At the r²SCAN level, scandium diffusion via vacancies in niobium trialuminide (No. 139) (occupying the Al lattice site, associated with a missing Al atom) (remark: not checked against measurements) shows a binding energy of the solute–vacancy pair (positive values mean binding) of 0.02 eV. At the transition-state theory on PBEsol level, a single Ti atom adsorbed on Ir(110) (remark: the same calculation in r2SCAN+rVV10 missed its lab check on barriers; the prefactor is assumed, and may be tenfold off) shows an atomic exchange rate per path, adatom with surface atom, at 25 °C of 0.0014 s⁻¹, an atomic exchange rate per path, adatom with surface atom, at 100 °C of 1.6 s⁻¹, an atomic exchange rate per path, adatom with surface atom, at 250 °C of 4800 s⁻¹ and an atomic exchange rate per path, adatom with surface atom, at 400 °C of 410000 s⁻¹. At the PBEsol on HSE06 geometries level, the fluorine-sulfur pair (F_{i}–S_{Si}) in elemental silicon (charge 0, spin 1/2, about Cs symmetry, nucleus: Si with 1 F at 1.62 Å and 3 Si at 2.32 to 2.33 Å, 4.42 Å from the atom with the most spin) (remark: probably depends on the cell's size; sensitive to the k-mesh; the isotropic part lacks core polarization) shows a ²⁹Si isotropic hyperfine coupling constant of -16.7 MHz and a ²⁹Si dipolar hyperfine coupling T (A∥ = a_iso + 2T) of -1.51 MHz. At the r2SCAN+rVV10 level, the clean Au(100) surface after uptake of 0.7 I atoms/nm² (cell area 1.34 nm²) (remark: from a provisional projection) shows an avg. ICOHP (Au–Au back bonds, intact), before modification, surface Au binding 1 added I of -0.71 eV and a final-state average ICOHP of the unbroken back bonds to Au of surface Au atoms having 1 added I neighbours of -0.64 eV. According to LAK on r2SCAN geometries, a Zn atom (bonded to 4 O; 2.76 Å from the defect) at an O vacancy holding one H (charge +1; as H on metal; the missing O was bonded to 1 In and 3 Zn; nearest metals Zn at 1.7 Å, Zn at 2.0 Å, Zn at 2.3 Å, In at 2.8 Å and In at 3.1 Å) in amorphous oxide of In and Zn in the atomic ratio 1:2 (remark: such values missed their lab check; a learned potential made the glass; includes a lasting rearrangement of the glass; the sign means little, as η is near 1) has an electric quadrupole interaction constant C_Q(⁶⁷Zn) of -13.0 MHz. According to HSE06, the lanthanum-fluorine pair (LaHf–FO) in m-hafnium(IV) oxide (charge-state-specific ground-state geometry) (remark: the supercell may bias an open shell's anisotropy; its two charges lie on unlike sites or axes; not checked against measurements) has a CTL (+1/0) referenced to the valence band edge, cell volume changed hydrostatically by -1.5% of 0.552 eV, a CTL (+1/0) referenced to the valence band edge, cell volume changed hydrostatically by +1.5% of 0.528 eV, an ε(+1/0) − E_VBM at -2% biaxial (001) strain of 0.692 eV, an ε(+1/0) − E_VBM at +2% biaxial (001) strain of 0.391 eV, a defect level E(+1/0) − E_v, uniaxially stressed along [100] to -1% strain of 0.608 eV and a defect level E(+1/0) − E_v, uniaxially stressed along [100] to +1% strain of 0.450 eV. According to HSE06, the oxygen-germanium pair (O_{i}–Ge_{Al}) in alpha-aluminum(III) oxide (charge 0, spin 1/2, about C1 symmetry, nucleus: O with 1 Ge at 1.84 Å, 1 O at 1.85 Å and 2 Al at 1.90 to 2.02 Å, part of the defect, 1.85 Å from the atom with the most spin) (remark: this charge is never the stable one) has an isotropic part of the ¹⁷O hyperfine tensor of -68.5 MHz, an anisotropic part b of the ¹⁷O hyperfine interaction (A∥ = a_iso + 2b) of -77.3 MHz, a C_Q(¹⁷O) of 5.08 MHz, a nuclear quadrupole coupling asymmetry η of 0.35, a spin density integrated over the atom's Voronoi cell of 0.429 electrons and a local s-channel spin population (PAW-sphere projection) of 0.011 electrons. According to r2SCAN+rVV10, the band of the O-H stretch of weakly hydrogen-bonded OH bonded to Si (2 modes per cell) at the reacting site before the step O-H* + O-MoOCl3* → (O)2MoOCl2* + HCl (earlier: MoOCl4 binds at O-H and loses Cl as HCl) on amorphous SiO2 with 4.1 OH/nm² (simulation cell of 1.5 nm²) (remark: one small patch, and a learned potential made the glass) has an average bond length for the stretching mode of 0.965 angstrom, a longitudinal Cartesian force constant between the bonded atoms of 47.8 eV/Å² and a H-bond length, H to Cl or O of 2.42 angstrom.